DFT results

| compound | symmetry | system | theory | remark | result |
|---|---|---|---|---|---|
| amorphous 2:1:2 indium-gallium-zinc oxide | - | O atom (bonded to 3 In; 3.30 Å from the defect) at interstitial H (charge -1; as H on metal; nearest metals Ga at 1.6 Å, Ga at 1.9 Å, Zn at 3.1 Å, In at 3.1 Å and Ga at 3.4 Å) | r2SCAN | not checked against measurements; a learned potential made the glass; usually not the lowest form at this charge; includes a lasting rearrangement of the glass; without the cell's charged background, about 0.2 eV higher per unit of positive charge; with the core hole its sign may differ | initial-state O 1s binding-energy shift (relative to its element's mean in the defect-free film) -0.26 eV; initial-state O 1s binding-energy shift (relative to the same atom without the defect) 0.23 eV |
| adsorbate-free Ir(111) surface | - | ordered monolayer of the carboxylic acid C8H8O2 (R-COOH → RCOO* + ½ H2, R = benzyl), packing density 5.24 molecules/nm², 2 per supercell | rev-vdW-DF2 | not checked against measurements; a thicker slab probably binds a little more strongly | reaction energy per molecule (from the uncoated surface and the gas, negative if favourable) -0.96 eV; reaction energy per area (from the uncoated surface and the gas, negative if favourable) -5.0 eV/nm² |
| reaction Hf(N(CH3)2)3Cp(NH)* → Hf(N(CH3)2)2Cp(NH)* + N(CH3)2* on Hf/N-terminated HfN(100) | - | - | r²SCAN+rVV10//rev-vdW-DF2 | the same calculation in rev-vdW-DF2 missed its lab check | activation barrier from the adsorbed reactant 0.51 eV |
| reaction Si2H6* + F* → SiH3SiH2* + HF* on Si-terminated MnP-type RhSi(011) (axes b < a < c) precovered with 10.1 F per nm² | - | supercell area of 1.58 nm² | optB88-vdW//rev-vdW-DF2 | the same calculation in rev-vdW-DF2 missed its lab check on clean surfaces' barriers; the layer has a lower arrangement that the search missed; the barrier may be too high, as the path starts above the reactants' lowest state; the surface itself rearranges; the layer rearranges into a lower form than its reference; may include a further rebuilding of the surface; a lower path, on which other bonds change too, may exist; the clean surface was searched harder than the layer; the clean surface's value is doubtful | energy of the transition state less that on the clean surface, both relative to the gas 2.02 eV |
| the reaction SiH2N(CH3)2* → SiHN(CH3)2* + H* on Si/Ti-terminated Ti5Si3(0001) | - | - | harmonic transition-state theory on r²SCAN+rVV10//rev-vdW-DF2 | the same calculation in rev-vdW-DF2 missed its lab check on barriers; run without spin, with rev-vdW-DF2's change with spin added; the program warned about an electronic state | log10 of the forward rate constant in s⁻¹ (200 °C) 7.5; log10 of the forward rate constant in s⁻¹ (300 °C) 8.4; log10 of the forward rate constant in s⁻¹ (400 °C) 9.1; log10 of the backward rate constant in s⁻¹ (300 °C, per site at unit coverages) 1.9 |
| α-cristobalite SiO2(101) surface with 4.9 single silanol groups/nm² | - | reaction B-O-H* + AlMe3 → B-O-AlMe2* + CH4 (next cycle's ligand exchange; following O-H* + BCl3 → O-BCl2* + HCl and then O-BCl2* + H2O → O-BCl(OH)* + HCl and then O-BCl(OH)* + H2O → O-B(OH)2* + HCl; the grafted B is bonded to one O of the surface), cell area 1.63 nm² | RPBE//r²SCAN+rVV10 | r2SCAN+rVV10 missed its lab check on barriers | activation barrier (from the adsorbed state) 0.36 eV; transition-state energy (relative to the separated reactants) 0.18 eV |
| Y,V co-doped antipolar orthorhombic Pbca ZrO2 with 6.25% Y and 6.25% V on the cation sites | - | unstressed, disorder represented by a single Zr28Y2V2O64 quasirandom cell | LDA | not checked against measurements | shortest edge of the pseudocubic cell 4.979 Å; middle edge of the pseudocubic cell 5.027 Å; longest edge of the pseudocubic cell 5.197 Å |
| bare Ta(110) slab | - | C atom (bonded to H and 2 C, and to 2 Ta of the surface; C-C 1.50 Å, C-surface Ta 2.37 to 2.45 Å) of intact adsorbed pyridine, areal coverage of 0.81 per square nanometer | RPBE ΔSCF on r²SCAN+rVV10 geometries | its lab check passed, but had no case like this | core-level C 1s binding energy (from the Fermi level, calibrated to one measured line) 284.21 eV |
| interstitial H in amorphous In-Ga-Sn-Zn oxide (In:Ga:Sn:Zn = 2:1:1:2) | - | charge +1, as a hydroxyl whose O is bonded to Sn at 2.08 Å, In at 2.13 Å, with the next O 1.58 Å from H | r2SCAN | a learned potential made the glass; this method's wavenumbers just missed their lab check | harmonic O-H stretch wavenumber 2959 cm-1; O-H bond length 1.002 Å; Bader charge of H 0.62 e |
| NiAl | Pm-3m | V on Al's site, rich limits set by the pure elements or spontaneous vacancies, ignoring other compounds | optB86b-vdW on r²SCAN geometries | not checked against measurements | solution energy (Ni-rich, V from bulk V) -0.04 eV; solution energy (Al-rich, V from bulk V) 1.03 eV |
| one Br atom on free-standing pristine monolayer 1H-WS2 | - | at the transition state for passing through | rev-vdW-DF2 on r²SCAN+rVV10 geometries | bonds of the sheet break open; new bonds form within the sheet | net spin moment 1 μB |
| reaction 8 AlH3(N(CH3)3)(g) + 1/2 [RuCl4]2(g) → RuAl6(s) + 2 AlHCl2(g) + 8 N(CH3)3(g) + 11 H2(g) | - | - | RPBE//rev-vdW-DF2 | this method missed its lab check, putting depositions too far uphill | electronic reaction energy -8.70 eV; reaction free energy with each gas at 1 bar (200 °C) -16.57 eV; reaction free energy with each gas at 1 bar (300 °C) -18.09 eV; reaction free energy with each gas at 1 bar (400 °C) -19.62 eV |
| clean Si0.5Ge0.5(001)-2×1 | - | band of the scissor of SiH2 bonded to C and Si (one mode per cell) at the reacting site after the step SiH3CH3(g) → SiH2CH3* + H* (at the two atoms of one dimer (bare Si and bare Si)), 2.5 nm² surface cell | r²SCAN+rVV10 | not checked against measurements; the product may have lower forms | infrared intensity (per cell, field normal to the surface) 1.5 km/mol |
| O2Ru | P42/mnm, no. 136 | rutile-type, [001] shear of (010) planes, otherwise stress-free | r2SCAN | run without spin, though a magnetic state lies lower at the highest stress | strain normal to the plane (at 1.4% shear strain) 0.0 %; strain normal to the plane (at 3.5% shear strain) 0.1 %; strain normal to the plane (at 7% shear strain) 0.4 %; strain normal to the plane (at 10.5% shear strain) 0.8 %; strain normal to the plane (at 14% shear strain) 1.4 %; strain normal to the plane (at 17.5% shear strain) 2.1 % |
| NNb2 | P-31m, no. 162 | one extra Ga atom, occupying a N site after displacing its N atom | r2SCAN | - | Bader charge of Ga -1.07 e; magnetic moment of Ga 0 μB; relaxation volume 18.4 Å³; shortest Ga-Nb distance 2.38 Å; shortest Ga-N distance 2.74 Å |
| bixbyite In2O3 | Ia-3 | Hf on In's site next to Mg on In's site, charge +1, spin 1/2, on the In site with 6 O at a mean 2.18 Å and the In site with 6 O at a mean 2.19 Å, about C1 symmetry, nucleus: O with 1 Mg at 2.18 Å and 2 In at 2.19 to 2.29 Å, with the most spin | HSE06 | - | isotropic ¹⁷O hyperfine coupling a -43.4 MHz; axial ¹⁷O hyperfine coupling b (A∥ = a + 2b) -117 MHz; quadrupole coupling eQVzz/h of ¹⁷O -13.7 MHz; field-gradient asymmetry η 0.14; net spin on the atom (in its Voronoi cell) 0.783 electrons; net s spin on the atom (in its PAW sphere) 0.011 electrons |